HSE06 with spin–orbit coupling gives Al0.6875In0.3125N/Ga0.625In0.375N on a (0001) Ga0.625In0.375N substrate a conduction band lineup (Ga0.625In0.375N measured from Al0.6875In0.3125N) of -0.729 eV, a computed E$_g$(Al0.6875In0.3125N) of 2.948 eV and a computed E$_g$(Ga0.625In0.375N) of 1.870 eV.

HSE06 with spin–orbit coupling gives Ge$_{0.40625}$Si$_{0.59375}$/germanium on a (001) Si substrate a conduction band lineup (Ge measured from Ge0.40625Si0.59375) of 0.255 eV, a valence band lineup (Ge0.40625Si0.59375 measured from Ge) of -0.631 eV, a computed E$_g$(Ge0.40625Si0.59375) of 0.831 eV and a computed E$_g$(Ge) of 0.455 eV.

HSE06 with spin–orbit coupling gives ZnSe/Hg0.5Zn0.4375Cd0.0625S on GaAs(001) a conduction band lineup (Hg$_{0.5}$Zn$_{0.4375}$Cd$_{0.0625}$S measured from ZnSe) of -1.096 eV, a valence band lineup (ZnSe measured from Hg$_{0.5}$Zn$_{0.4375}$Cd$_{0.0625}$S) of 0.289 eV, a computed E$_g$(ZnSe) of 2.318 eV and a computed E$_g$(Hg$_{0.5}$Zn$_{0.4375}$Cd$_{0.0625}$S) of 1.511 eV.

HSE06 with spin–orbit coupling predicts that indium phosphide/InP$_{0.625}$As$_{0.375}$ on a (001) AlP$_{0.375}$Sb$_{0.625}$ substrate has a conduction band lineup (InP0.625As0.375 measured from InP) of -0.172 eV, a valence band lineup (InP measured from InP0.625As0.375) of -0.230 eV, a computed E$_g$(InP) of 1.355 eV and a computed E$_g$(InP0.625As0.375) of 0.953 eV.

HSE06 with spin–orbit coupling predicts that cadmium telluride/Mg$_{0.3125}$Hg$_{0.6875}$Te on a (001) CdTe substrate has a conduction band lineup (Mg0.3125Hg0.6875Te measured from CdTe) of -0.575 eV, a valence band lineup (CdTe measured from Mg0.3125Hg0.6875Te) of -0.168 eV, a computed E$_g$(CdTe) of 1.266 eV and a computed E$_g$(Mg0.3125Hg0.6875Te) of 0.524 eV.

HSE06 with spin–orbit coupling gives In0.375Ga0.625P/Al0.625Ga0.375As0.5625P0.4375 on GaAs(001) a conduction band lineup (Al$_{0.625}$Ga$_{0.375}$As$_{0.5625}$P$_{0.4375}$ measured from In$_{0.375}$Ga$_{0.625}$P) of -0.124 eV, a valence band lineup (In$_{0.375}$Ga$_{0.625}$P measured from Al$_{0.625}$Ga$_{0.375}$As$_{0.5625}$P$_{0.4375}$) of 0.051 eV, a computed E$_g$(In$_{0.375}$Ga$_{0.625}$P) of 1.951 eV and a computed E$_g$(Al$_{0.625}$Ga$_{0.375}$As$_{0.5625}$P$_{0.4375}$) of 1.878 eV.

a dielectric-dependent hybrid with spin–orbit coupling gives β-Al0.75In0.5Ga0.75O3/β-Al0.75Ga1.25O3 on β-AlIn0.25Ga0.75O3(−201) a conduction band lineup (β-Al$_{0.75}$Ga$_{1.25}$O$_3$ measured from β-Al$_{0.75}$In$_{0.5}$Ga$_{0.75}$O$_3$) of 0.389 eV, a computed E$_g$(β-Al$_{0.75}$In$_{0.5}$Ga$_{0.75}$O$_3$) of 4.963 eV and a computed E$_g$(β-Al$_{0.75}$Ga$_{1.25}$O$_3$) of 5.784 eV.

HSE06 with spin–orbit coupling predicts that AlAs0.5625Sb0.4375/Al0.1875Ga0.8125As0.5625Sb0.4375 on InP(001) has a conduction band lineup (Al$_{0.1875}$Ga$_{0.8125}$As$_{0.5625}$Sb$_{0.4375}$ measured from AlAs$_{0.5625}$Sb$_{0.4375}$) of -0.204 eV, a valence band lineup (AlAs$_{0.5625}$Sb$_{0.4375}$ measured from Al$_{0.1875}$Ga$_{0.8125}$As$_{0.5625}$Sb$_{0.4375}$) of -0.414 eV, a computed E$_g$(AlAs$_{0.5625}$Sb$_{0.4375}$) of 1.553 eV and a computed E$_g$(Al$_{0.1875}$Ga$_{0.8125}$As$_{0.5625}$Sb$_{0.4375}$) of 0.935 eV.

HSE06 with spin–orbit coupling gives Mg$_{0.75}$Cd$_{0.25}$Se/Mg$_{0.1875}$Cd$_{0.8125}$S on a (001) InP substrate a conduction band lineup (Mg0.1875Cd0.8125S measured from Mg0.75Cd0.25Se) of -0.610 eV, a valence band lineup (Mg0.75Cd0.25Se measured from Mg0.1875Cd0.8125S) of 0.189 eV, a computed E$_g$(Mg0.75Cd0.25Se) of 2.855 eV and a computed E$_g$(Mg0.1875Cd0.8125S) of 2.433 eV.

HSE06 with spin–orbit coupling predicts that Ga$_{0.875}$In$_{0.125}$P/aluminum phosphide on a (001) AlP substrate has a conduction band lineup (AlP measured from Ga0.875In0.125P) of -0.558 eV, a valence band lineup (Ga0.875In0.125P measured from AlP) of 0.644 eV, a computed E$_g$(Ga0.875In0.125P) of 2.164 eV and a computed E$_g$(AlP) of 2.250 eV.

HSE06 with spin–orbit coupling predicts that In0.3125Al0.6875As0.6875Sb0.3125/Al0.625Ga0.375As0.625Sb0.375 on InP(001) has a conduction band lineup (Al$_{0.625}$Ga$_{0.375}$As$_{0.625}$Sb$_{0.375}$ measured from In$_{0.3125}$Al$_{0.6875}$As$_{0.6875}$Sb$_{0.3125}$) of 0.081 eV, a valence band lineup (In$_{0.3125}$Al$_{0.6875}$As$_{0.6875}$Sb$_{0.3125}$ measured from Al$_{0.625}$Ga$_{0.375}$As$_{0.625}$Sb$_{0.375}$) of 0.001 eV, a computed E$_g$(In$_{0.3125}$Al$_{0.6875}$As$_{0.6875}$Sb$_{0.3125}$) of 1.458 eV and a computed E$_g$(Al$_{0.625}$Ga$_{0.375}$As$_{0.625}$Sb$_{0.375}$) of 1.539 eV.

HSE06 with spin–orbit coupling predicts that InSb$_{0.125}$As$_{0.875}$/aluminum antimonide on a (110) Al$_{0.5625}$Ga$_{0.4375}$Sb substrate has a conduction band lineup (AlSb measured from InSb0.125As0.875) of 1.440 eV, a valence band lineup (InSb0.125As0.875 measured from AlSb) of -0.070 eV, a computed E$_g$(InSb0.125As0.875) of 0.130 eV and a computed E$_g$(AlSb) of 1.500 eV.

a dielectric-dependent hybrid with spin–orbit coupling predicts that β-Al$_{1.5}$In$_{0.25}$Ga$_{0.25}$O$_3$/β-Al$_{0.75}$In$_{0.5}$Ga$_{0.75}$O$_3$ on a (001) β-Al$_{1.5}$In$_{0.5}$O$_3$ substrate has a conduction band lineup (β-Al$_{0.75}$In$_{0.5}$Ga$_{0.75}$O$_3$ measured from β-Al$_{1.5}$In$_{0.25}$Ga$_{0.25}$O$_3$) of -0.811 eV, a computed E$_g$(β-Al$_{1.5}$In$_{0.25}$Ga$_{0.25}$O$_3$) of 6.207 eV and a computed E$_g$(β-Al$_{0.75}$In$_{0.5}$Ga$_{0.75}$O$_3$) of 4.994 eV.

a dielectric-dependent hybrid with spin–orbit coupling predicts that β-Ga0.5Al1.5O3/β-Ga1.75Al0.25O3 on a (010) β-Ga1.75Al0.25O3 substrate has a conduction band lineup (β-Ga1.75Al0.25O3 measured from β-Ga0.5Al1.5O3) of -1.218 eV, a computed E$_g$(β-Ga0.5Al1.5O3) of 6.705 eV and a computed E$_g$(β-Ga1.75Al0.25O3) of 5.310 eV.

HSE06 with spin–orbit coupling predicts that Ge$_{0.78125}$Si$_{0.21875}$/Ge$_{0.40625}$Si$_{0.59375}$ on a (001) Si$_{0.96875}$Sn$_{0.03125}$ substrate has a conduction band lineup (Ge0.40625Si0.59375 measured from Ge0.78125Si0.21875) of -0.150 eV, a valence band lineup (Ge0.78125Si0.21875 measured from Ge0.40625Si0.59375) of 0.391 eV, a computed E$_g$(Ge0.78125Si0.21875) of 0.666 eV and a computed E$_g$(Ge0.40625Si0.59375) of 0.907 eV.

HSE06 with spin–orbit coupling predicts that Ga$_{0.125}$Al$_{0.875}$As/aluminum arsenide on a (001) GaAs substrate has a conduction band lineup (AlAs measured from Ga0.125Al0.875As) of -0.070 eV, a valence band lineup (Ga0.125Al0.875As measured from AlAs) of 0.077 eV, a computed E$_g$(Ga0.125Al0.875As) of 1.965 eV and a computed E$_g$(AlAs) of 1.971 eV.

HSE06 with spin–orbit coupling predicts that Al0.25In0.75As/InAs0.25P0.5625Sb0.1875 on a (001) Al0.25In0.75As substrate has a conduction band lineup (InAs0.25P0.5625Sb0.1875 measured from Al0.25In0.75As) of -0.051 eV, a valence band lineup (Al0.25In0.75As measured from InAs0.25P0.5625Sb0.1875) of -0.211 eV, a computed E$_g$(Al0.25In0.75As) of 0.851 eV and a computed E$_g$(InAs$_{0.25}$P$_{0.5625}$Sb$_{0.1875}$) of 0.589 eV.

HSE06 with spin–orbit coupling predicts that Ga$_{0.125}$Al$_{0.875}$As/Al$_{0.1875}$Ga$_{0.8125}$As$_{0.75}$P$_{0.25}$ on a (001) GaAs substrate has a conduction band lineup (Al0.1875Ga0.8125As0.75P0.25 measured from Ga0.125Al0.875As) of 0.095 eV, a valence band lineup (Ga0.125Al0.875As measured from Al0.1875Ga0.8125As0.75P0.25) of -0.328 eV, a computed E$_g$(Ga0.125Al0.875As) of 1.965 eV and a computed E$_g$(Al$_{0.1875}$Ga$_{0.8125}$As$_{0.75}$P$_{0.25}$) of 1.731 eV.

HSE06 with spin–orbit coupling gives Ge0.5Si0.5/Ge0.9375Si0.0625 on a (001) Ge0.5Si0.5 substrate a conduction band lineup (Ge0.9375Si0.0625 measured from Ge0.5Si0.5) of 0.233 eV, a valence band lineup (Ge0.5Si0.5 measured from Ge0.9375Si0.0625) of -0.460 eV, a computed E$_g$(Ge0.5Si0.5) of 0.968 eV and a computed E$_g$(Ge0.9375Si0.0625) of 0.741 eV.

HSE06 with spin–orbit coupling predicts that Al$_{0.1875}$Ga$_{0.8125}$As$_{0.625}$P$_{0.375}$/aluminum phosphide on a (001) GaP substrate has a conduction band lineup (AlP measured from Al$_{0.1875}$Ga$_{0.8125}$As$_{0.625}$P$_{0.375}$) of -0.524 eV, a valence band lineup (Al$_{0.1875}$Ga$_{0.8125}$As$_{0.625}$P$_{0.375}$ measured from AlP) of 0.980 eV, a computed E$_g$(Al$_{0.1875}$Ga$_{0.8125}$As$_{0.625}$P$_{0.375}$) of 1.748 eV and a computed E$_g$(AlP) of 2.204 eV.

HSE06 with spin–orbit coupling gives Ge$_{0.625}$Si$_{0.375}$/Ge$_{0.8125}$Si$_{0.1875}$ on a (001) Ge substrate a conduction band lineup (Ge0.8125Si0.1875 measured from Ge0.625Si0.375) of 0.208 eV, a valence band lineup (Ge0.625Si0.375 measured from Ge0.8125Si0.1875) of -0.103 eV, a computed E$_g$(Ge0.625Si0.375) of 0.719 eV and a computed E$_g$(Ge0.8125Si0.1875) of 0.824 eV.

HSE06 with spin–orbit coupling gives InP/In0.75Ga0.25As on InP0.875Sb0.125(001) a conduction band lineup (In$_{0.75}$Ga$_{0.25}$As measured from InP) of -0.442 eV, a valence band lineup (InP measured from In$_{0.75}$Ga$_{0.25}$As) of -0.372 eV, a computed E$_g$(InP) of 1.240 eV and a computed E$_g$(In$_{0.75}$Ga$_{0.25}$As) of 0.426 eV.

HSE06 with spin–orbit coupling gives Ga$_{0.375}$In$_{0.625}$As/Al$_{0.375}$In$_{0.625}$As on a (001) InP substrate a conduction band lineup (Al0.375In0.625As measured from Ga0.375In0.625As) of 0.428 eV, a valence band lineup (Ga0.375In0.625As measured from Al0.375In0.625As) of 0.185 eV, a computed E$_g$(Ga0.375In0.625As) of 0.536 eV and a computed E$_g$(Al0.375In0.625As) of 1.149 eV.

a dielectric-dependent hybrid with spin–orbit coupling gives β-Ga1.5Al0.5O3/β-Ga0.5Al1.5O3 on a (001) β-Ga1.5Al0.5O3 substrate a conduction band lineup (β-Ga0.5Al1.5O3 measured from β-Ga1.5Al0.5O3) of 0.936 eV, a computed E$_g$(β-Ga1.5Al0.5O3) of 5.547 eV and a computed E$_g$(β-Ga0.5Al1.5O3) of 6.753 eV.